First-principles data

| Crystal | Space group | System | Method | Remark | Result |
|---|---|---|---|---|---|
| InSb₂Te₄ | - | atomically thin sheet, double layer, interlayer rotation 180°, Te–Te eclipsed across the interface | r2SCAN+D3(BJ) | doubtful | density of states within about 0.2 eV of the Fermi energy 0.480 states/eV per atom |
| Y2MnRh2 | Immm | - | PET-OMat-S (machine-learned potential) | - | V/N 20.2 Å³ per atom |
| HfZrTeSe | Pm | 1 + 1 superlattice | vdW-DF-cx | doubtful: it includes the strain energy of another functional's geometry | E_f -0.97 eV/atom |
| Hf₂AuIn | No. 139 | - | LDA | - | density of states within about 0.4 eV of the Fermi energy 0.845 states/eV per atom |